Computed values

When O substituting for N (site 2 of 5) in In2Ga3N5 (R3m) (6.67% O) is calculated with GGA-PBEsol, the unit cell dimension a is 3.305 angstrom, the c is 41.28 angstrom, the average distance from the dopant site to its 4 nearest neighbors is 2.119 angstrom and the per-atom volume change ΔV/V0 is 0.290 %.